Compound; Case; Functional; Remark; Isotropic ⁵⁷Fe hyperfine coupling a [MHz]; Axial ⁵⁷Fe hyperfine coupling b (A∥ = a + 2b) [MHz]
GaN; pair made of a Zn atom occupying a Ga lattice site and a Fe atom occupying a Ga lattice site (Zn(Ga)–Fe(Ga)), charge -1, spin 5/2, about Cs symmetry, nucleus: Fe with 4 N at 1.92 to 1.98 Å, part of the defect and with the most spin; PBEsol on HSE06 geometries; "transition-metal guests' couplings missed their lab check; the orbital term is left out, and may be large"; -11.1; -0.15
zircon-type HfSiO₄; Fe atom occupying a Hf lattice site (Fe(Hf)), charge -2, spin 2, about D2d symmetry, nucleus: Fe with 8 O at 2.16 to 2.39 Å, part of the defect and with the most spin; DD-PBE0 on HSE06 geometries; "transition-metal guests' couplings missed their lab check; the orbital term is left out, and may be large"; -23.2; 5.80
β-Ga₂O₃; pair made of a Mg atom occupying a Ga lattice site and a Fe atom occupying a Ga lattice site (Mg(Ga)–Fe(Ga)), charge -1, spin 5/2, on the Ga site with 6 O at a mean 2.00 Å and the Ga site with 6 O at a mean 2.00 Å, about C1 symmetry, nucleus: Fe with 6 O at 1.89 to 2.17 Å, part of the defect and with the most spin; HSE; "transition-metal guests' couplings missed their lab check; the orbital term is left out, and may be large"; -20.9; 0.09